Calculated properties

compound & symmetry & case & method & result \\
\hline
(10-10)-oriented Cu2FeAlO4 surface & P-3m1 & 7.3 Å thin film & r2SCAN+rVV10 & net moment 0.62 μB/atom \\
(100)-oriented CrB-type LaGa surface & Cmcm & 8.9 Å thin film & HSE06 hybrid DFT & work function 2.83 eV \\
BaMg2PtAu & I4mm & (100) surface, 6.6 Å film & r2SCAN+D3(BJ) & surface energy 1.04 J/m2 \\
ScZr4Zn5 & P4/mmm & neutral zinc vacancy (site 3 of 3), 40-atom simulation cell & r2SCAN meta-GGA & mean outward shift of the defect site's first shell of neighbours -0.079 Å; largest shift of a host atom 0.098 Å \\
Bi2Sb2S3 & R-3m & neutral S-on-Sb antisite, 28-atom cell & SG4 & computed gap between filled and empty levels 0.000 eV \\
CaMg5Pt6 & Cmmm & - & HSE06 hybrid DFT & density of states within about 0.4 eV of the Fermi level 0.190 states/eV per atom \\
(100)-oriented Al3B2As5 surface & I-4m2 & 7.4 Å thin film & DFT-LDA & electron affinity 4.60 eV \\
(001)-oriented NaMnSi2O6 surface & C2/c & 10.4 Å thin film & DFT (PBEsol) & largest spin moment on one atom 3.382 μB \\
(10-10)-oriented PtAgBi2 surface & P-3m1 & 11.5 Å thin film & r2SCAN meta-GGA & surface energy 0.62 J/m2 \\
Ti3Te & - & thin film exposing the (111) face, approx. thickness 7 Å, Sn instead of the outermost Ti & WC & density of states within about 0.2 eV of the Fermi level 0.828 states/eV per atom \\
KBiSSe & R3m & neutral sulfur vacancy, 28-atom simulation cell, with respect to the elemental phases & PET-OMat-S (machine-learned potential) & defect formation energy 2.25 eV \\
Co3Pd2Ni3 & Pmmm & - & EAM (force field) & volume 12.1 Å³/atom \\
Cu5Pt3Ni6 & Cm & - & PET-OMat-S (machine-learned potential) & elastic Debye temperature 342.4 K \\
Co6HfTi2Si6 & Fmmm & - & r2SCAN meta-GGA & volume 12.7 Å³/atom \\
Hf2Zr2Al3 & Cmmm & neutral zirconium vacancy, 28-atom simulation cell & HSE06 hybrid DFT & density of states within about 0.4 eV of the Fermi level 0.505 states/eV per atom \\
Mg4Zr4Cu3AgIn4 & P-43m & - & DFT (PBEsol) & volume 18.9 Å³/atom \\